Computed values

We ran r2SCAN+rVV10 on a bilayer of WSiGeN4 (N-Si-N-W-N-Ge-N from the bottom) on WSi2N4 in AbBcBbA BaAcAaB stacking (sites lettered from the bottom, anions in capitals, strained to a common lattice) (remark: not checked against measurements) and found that its vertical separation between the closest atomic planes of neighboring layers is 2.879 angstrom, its Δφ (electrostatic potential in vacuum, above minus below) is -554.1 mV, its rigid-layer shear (C) mode frequency is 21.4 cm^-1, its interlayer breathing frequency ω$_{LB}$ in the rigid-layer model is 29.5 cm^-1 and its areal density of electrons transferred from the bottom to the top layer is 0.00 ×10¹² cm⁻².
We ran DFT-LDA on a bilayer of GaSe-type Ga2SSe (Se-Ga-Ga-S from the bottom) on PtSe2 in AbC AccA stacking (stacking notation starts at the bottom, capitals mark anions, common in-plane lattice imposed on the layers) (remark: not checked against measurements) and found that its vertical separation between the closest atomic planes of neighboring layers is 2.933 angstrom, its Δφ (electrostatic potential in vacuum, above minus below) is 64.1 mV, its rigid-layer shear (C) mode frequency is 17.0 cm^-1 and its interlayer breathing frequency ω$_{LB}$ in the rigid-layer model is 26.5 cm^-1.